ordered Ge1.75Si0.25C in P3m1, #156, neutral point defect Ge_C (site 1 of 4), 36-atom supercell
functional: HSE06
density of states N(E) averaged over approximately EF ± 0.4 eV: 0.128 states/eV per atom

Pt2CuZn in R-3m, #166, neutral point defect V_Cu, 36-atom supercell
functional: r2SCAN
density of states N(E) averaged over approximately EF ± 0.4 eV: 0.457 states/eV per atom

SrAl5Ga in P4mm, #99
functional: optB88-vdW
density of states N(E) averaged over approximately EF ± 0.4 eV: 0.306 states/eV per atom

Hf3NbS8 in P-3m1, #164
functional: LDA
density of states N(E) averaged over approximately EF ± 0.4 eV: 0.244 states/eV per atom